Computed values

1. anhydrous magnesium oxalate in P2_1/c, neutral v_O (3-fold site), calculated in a cell of 28 atoms: hybrid DFT (HSE06) (remark: doubtful) calculated maximum gap around the Fermi energy 3.206 eV